Simulation summary

O interstitial at the asymmetric Σ75 (3 4̄ 0)/(2 1̄1 10) grain boundary in fcc Cu (misorientation 52.2°), site at rank 2 of 96 in descending stability according to a machine-learned interatomic potential, solute atoms per area 1.04 nm⁻² / r2SCAN (remark: not checked against measurements) / binding energy relative to the solute's most stable bulk Cu site, negative when bound: -1.16 eV